DFT results

Calculations on a (010)-oriented surface of Be2CdSe3 (Fdd2, #43) (11.6 Å thick) with PET-OMAD-S+D3(BJ) (machine-learned potential) yield a surface energy of 0.72 J/m2.

With PBEsol, we obtain for a neutral selenium vacancy (VSe) (4-fold site) in Bi2Se3 (P-1, #2) (simulation box of 30 atoms) a calculated largest eigenvalue gap in the neighborhood of the Fermi level of 0.439 eV and a calculated energy gap between occupied and unoccupied states of 0.439 eV. As measured, undoped Bi2Se3 (phase not stated) has a band gap of 0.3 eV (approximate value).

Calculations on MgZnSi2P4 (I-4) with r2SCAN yield a calculated E_gap of 1.61 eV.

With HSE06, we obtain for CaCu3O4 (Cmmm) (remark: doubtful) a maximum local spin moment of 0.649 μ_B.

Calculations on CuGa5 (I4/mcm, #140) with r2SCAN (remark: doubtful) yield a density of states N(E) averaged over approximately EF ± 0.4 eV of 0.314 states/eV per atom.

With SevenNet-0 (machine-learned potential), we obtain for BiSbOS2 (Cm, #8) a largest normal-mode wavenumber at the simulation cell's Brillouin-zone center of 576.1 cm^-1 and an enthalpy of mixing ΔH_mix from the C2/m end members Bi2OS2 and Sb2OS2 of -2.875 meV/atom.

Calculations on a sulfur-on-selenium substitution (SSe) (site 3 of 4) in HfZr2TaSe8 (P2/m, #10) (1-in-16 replacement) with HSE06 (remark: doubtful: it includes the strain energy of another functional's geometry) yield an energy of substitution of -0.25 eV.

Calculations on a zirconium-on-titanium substitution (ZrTi) in TiRhPdCu (Pmmm, #47) (1-in-8 replacement) with optPBE-vdW (remark: doubtful: it includes the strain energy of another functional's geometry) yield an energy of substitution of -0.29 eV.

Calculations on Ti4Ru3 (R-3, #148) with PBEsol (remark: doubtful: the average over energy may be far from the value at the Fermi level itself, and can even change the other way) yield a density of states N(E) averaged over approximately EF ± 0.4 eV of 0.684 states/eV per atom.

With r2SCAN+rVV10, we obtain for a neutral zinc vacancy (VZn) (site 3 of 6) in MgZn6S7 (R3m, #160) (simulation box of 42 atoms) (remark: doubtful: the moment doesn't fit the electron count, so bands are partly filled on this k-mesh) a total magnetization of the cell of 1.748 μ_B and a maximum local spin moment of 0.267 μ_B.

With PBEsol, we obtain for a (110)-oriented surface of CoV (Pm-3m, #221) (10.1 Å thick) a magnetic moment of 0.60 μB/atom.

Calculations on ZrNi5Al4 (P4/mmm, #123) with r2SCAN+rVV10 yield a density of states N(E) averaged over approximately EF ± 0.2 eV of 0.583 states/eV per atom.

Calculations on a neutral Zn-on-Hf antisite in Hf4CuZn (P4/mcc) (24-atom cell, from the pure elements) with MACE-MPA-0 (machine-learned potential) yield a ΔEf of 0.38 eV.

Calculations on a (10-10)-oriented surface of HgBi2 (P-3m1, #164) (7.8 Å thick) with r2SCAN yield an electron work function of 4.23 eV.

With r2SCAN, we obtain for the (110) surface of TaMoO4 (I41md) (7.3 Å film) a surface energy of 1.41 J/m2.

Calculations on In4NPAs2 (P-42m) with r2SCAN+SOC yield a density of states N(E) averaged over approximately EF ± 0.4 eV of 0.134 states/eV per atom.

With r2SCAN-L, we obtain for Ca2Ni4Al3Ga (C222) (remark: doubtful: it includes the strain energy of another functional's geometry) a formation enthalpy of -0.43 eV atom⁻¹.

With LDA, we obtain for a (100)-oriented surface of YTaGe (P4/nmm, #129) (10.0 Å thick) a density of states N(E) averaged over approximately EF ± 0.2 eV of 0.978 states/eV per atom.

With r2SCAN+rVV10, we obtain for a neutral Co vacancy (6-fold site) in Co5Se8 (I-4m2) (26-atom cell, Se-rich) a ΔEf of 1.12 eV.

Calculations on a 2D sheet of PbO (P6_3mc, #186) (thickness of 4 layers) with rVV10 (remark: doubtful) yield an EA of 2.69 eV.

Calculations on a slab model of the (110) surface of Ca2Pd2In3 (with a thickness of about 8 Å, orientation given in the ordered crystal's own axes) with r2SCAN yield a density of states N(E) averaged over approximately EF ± 0.2 eV of 0.470 states/eV per atom.

With PET-OMat-S (machine-learned potential), we obtain for a tellurium-on-selenium substitution (TeSe) (next to 2 Cd and 4 Mg) in Mg2Cd4S3Se3 (P2/m, #10) (1-in-6 replacement) an energy of substitution of 1.00 eV.

Calculations on a scandium-on-uranium substitution (ScU) in UReB3 (P6_3/mmc, #194) (1-in-12 replacement) with PET-OMat-S (machine-learned potential) yield an energy of substitution of 0.47 eV.

Calculations on a (110)-oriented surface of Gd2AgZn (P4/mmm, #123) (7.6 Å thick) with HSE06 yield a magnetic moment of 3.95 μB/atom.